DFT results

Q: What does r²SCAN+rVV10 give for Bi2In3S7 (Cmc21) (at 300 K) (remark: metallic, and in good metals electrons carry most of the heat; the lattice part leaves out scattering by electrons, so may be too high)?
A: The a-axis phonon thermal conductivity κ_ph is 0.67 W/(m K), the κ_L,b is 0.88 W/(m K) and the κ_L,c is 0.83 W/(m K).